Compound, Case, Method, Remark, "log k upper limit (base 10, k in s⁻¹) at 300 °C and 100 Pa N2"
gas-phase reaction Al(CH3CH(CH3)O)(C2H5)2 → Al(CH3CH(CH3)O)(C2H5)(CH2) + CH3, -, a collision-limit estimate on ωB97M(2)//PBE0-D3(BJ) with Lindemann falloff, not checked against measurements, -12.8
gas-phase reaction Zn(C2H5)F → Zn(C2H5) + F, -, a collision-limit estimate on PBE0-D3(BJ) with Lindemann falloff, not checked against measurements, -29.8
gas-phase reaction SiF3CH3 → SiF3CH2 + H, -, a collision-limit estimate on r2SCAN-D4//PBE0-D3(BJ) with Lindemann falloff, not checked against measurements, -20.0
gas-phase reaction AlHF2 → AlHF + F, -, a collision-limit estimate on PBE0-D3(BJ) with Lindemann falloff, not checked against measurements, -43.8
the gas-phase reaction WOCl → WCl + O, -, a collision-limit estimate on CCSD(T)//PBE0-D3(BJ) with Lindemann falloff, not checked against measurements, -56.3
gas-phase reaction N2H4 → 2 NH2, -, a collision-limit estimate on PBE0-D3(BJ) with Lindemann falloff, not checked against measurements, -11.1
the gas-phase reaction BH2N(C(CH3)(NCH3))(CH3) → BHN(C(CH3)(NCH3))(CH3) + H, -, a collision-limit estimate on ωB97M(2)//PBE0-D3(BJ) with Lindemann falloff, not checked against measurements, -16.2
the gas-phase reaction NCCHO → HCO + CN, -, a collision-limit estimate on r2SCAN-D4//PBE0-D3(BJ) with Lindemann falloff, not checked against measurements, -24.1
the gas-phase reaction CH3CH2CH2CH3 → 2 C2H5, -, a collision-limit estimate on ωB97M(2)//PBE0-D3(BJ) with Lindemann falloff, not checked against measurements, -13.3
the gas-phase reaction Co(iPr-amd)2 → Co(CH3CH(CH3)NC(CH3)NCHCH3)(iPr-amd) + CH3, "iPr-amd: N,N'-diisopropylacetamidinate", a collision-limit estimate on r2SCAN-D4//PBE0-D3(BJ) with Lindemann falloff, not checked against measurements; a ground state's spin is unsure, -4.1
gas-phase reaction cyclo[C(CH2CH3)CH2CH2CH2CH] → cyclo[C(CH2)CH2CH2CH2CH] + CH3, -, a collision-limit estimate on CCSD(T)//PBE0-D3(BJ) with Lindemann falloff, not checked against measurements, -9.6
gas-phase reaction CH3N(CH3)CH2C(CH3)O → CH3N(CH2)CH3 + CH3CO, -, a collision-limit estimate on CCSD(T)//PBE0-D3(BJ) with Lindemann falloff, not checked against measurements, -8.1
the gas-phase reaction SiCl3I → SiCl3 + I, -, a collision-limit estimate on r2SCAN-D4//PBE0-D3(BJ) with Lindemann falloff, not checked against measurements, -10.5
gas-phase reaction CH3C(CH2)CH3 → CH3C(CH2)CH2 + H, -, a collision-limit estimate on ωB97M-V//PBE0-D3(BJ) with Lindemann falloff, not checked against measurements, -16.1
gas-phase reaction CH3NHCHCH2 → CH2CHNH + CH3, -, a collision-limit estimate on CCSD(T)//PBE0-D3(BJ) with Lindemann falloff, not checked against measurements, -8.5
gas-phase reaction cyclo[C(CH2CH3)(SiI3)CHCHCHCH] → cyclo[C(CH2CH3)(SiI2)CHCHCHCH] + I, -, a collision-limit estimate on PBE0-D3(BJ) with Lindemann falloff, not checked against measurements, -8.3